Computed values

## rhombohedral Ni₄GeSi₃ (space group R3, rhombohedral)
r²SCAN results
lattice constant a: 6.360 Å
lattice constant c: 7.903 Å
density: 7.046 g/cm³
mean distance to the nearest neighbour: 2.352 Å
shortest distance from Ge to its first shell of neighbours: 2.404 Å
longest distance from Ge to its first shell of neighbours: 2.466 Å

## orthorhombic BaSrNbZrO₆ (space group Pmmm, orthorhombic), on the lattice of BaSrNbTiO6
PBEsol results
density of states within about 0.2 eV of the Fermi level: 0.209 states/eV per atom

## monoclinic Pb₆HgZnS₈ (space group P2/m, monoclinic)
PBE results
mean distance from the S site to its first shell of neighbours: 2.914 Å

## trigonal GaAlNP (space group P3m1, trigonal)
r²SCAN results
volume: 15.3 Å³ per atom

## orthorhombic In₂GaAs₃ (space group Imm2, orthorhombic)
PET-MAD-S 1.6 (machine-learned potential) results
energy of formation: -0.39 eV per atom

## orthorhombic RuCoPtSi₆ (space group Imm2, orthorhombic), +0.75% biaxial strain in the (100) plane
PET-MAD-S 1.6 (machine-learned potential) results
remark: doubtful: it relaxed to a cell whose proportions differ from the given one's by over 8%
volume: 14.4 Å³ per atom

## trigonal Al₂GaN₃ (space group P3m1, trigonal)
r²SCAN results
remark: without LO-TO splitting
top optical phonon: 850 cm⁻¹

## hexagonal TaVCo₆ (space group P6̄m2, hexagonal)
r²SCAN results
energy of formation: -0.01 eV per atom

## orthorhombic Tl₂VO₃ (space group Pnma, orthorhombic)
PBE+U results
volume: 20.9 Å³ per atom

## L10 AuAg, +0.5% biaxial strain in the (100) plane
EAM (force field) results
energy relative to the unstrained cell: 0.488 meV/atom
mean in-plane stress, positive in tension: 0.929 GPa

## orthorhombic AgNO₂ (space group Imm2, orthorhombic), +2.4% uniaxial strain along [100], other dimensions held
rVV10 results
remark: without LO-TO splitting
top optical phonon: 1232 cm⁻¹

## tetragonal LiFeAs (space group P4/nmm, tetragonal)
PBEsol results
lattice constant a: 3.743 Å
lattice constant c: 6.098 Å
density: 5.352 g/cm³
mean distance to the nearest neighbour: 2.441 Å
shortest distance from As to its first shell of neighbours: 2.321 Å
longest distance from As to its first shell of neighbours: 2.321 Å
experimental value: a = 3.791, c = 6.364 Å (X-ray powder diffraction)

## rhombohedral Sc₂In₂AlN₅ (space group R3m, rhombohedral)
PBEsol results
mean electron mass: 0.59 electron masses

## Na3As-type Na₃Sb
HSE06 results
theoretical band gap: 1.03 eV
experimental value: band gap 1.1 eV (α)

## orthorhombic PbSnO₃ (space group Cmcm, orthorhombic)
r2SCAN+rVV10 results
shear modulus (Hill average): 52.27 GPa
Young's modulus (Hill average): 134.6 GPa
Poisson's ratio (Hill average): 0.288

## orthorhombic Sr₂HfZrO₆ (space group Pmma, orthorhombic)
PBE results
theoretical band gap: 3.83 eV

## rhombohedral PdAu (space group R3̄m, rhombohedral)
PBEsol results
lattice constant a: 2.820 Å
lattice constant c: 13.71 Å
density: 16.00 g/cm³
mean distance to the nearest neighbour: 2.806 Å
shortest distance from Pd to its first shell of neighbours: 2.806 Å
longest distance from Pd to its first shell of neighbours: 2.820 Å

## monoclinic Pt₈GeSi₇ (space group Pm, monoclinic)
PBEsol results
remark: doubtful: it includes the strain energy of another functional's geometry
energy of formation: -0.70 eV per atom

## cubic NiSi₂ (space group Fm3̄m, cubic), at 12 GPa
PBEsol results
lowest optical phonon at the zone centre (negative if imaginary): 352.3 cm⁻¹

## hexagonal Ni₂InAlO₅ (space group P6₃/mmc, hexagonal)
r²SCAN results
largest spin moment on one atom: 1.630 μB

## ZrSi2N4 (space group P21/m)
HSE06@PBE results
theoretical smallest direct gap: 3.272 eV

## ScGaAl2O6 (space group R3)
SevenNet-0 (machine-learned potential) results
bulk modulus: 203 GPa

## Ge₄SSeTe₂, 2D form, +1.6% biaxial strain in its plane
rev-vdW-DF2 results
energy relative to the unstrained cell: 3.566 meV/atom
mean in-plane stress, positive in tension: 1.584 N/m

## monoclinic Al₆N₅Sb (space group Cm, monoclinic)
r²SCAN results
density of states within about 0.4 eV of the Fermi level: 0.095 states/eV per atom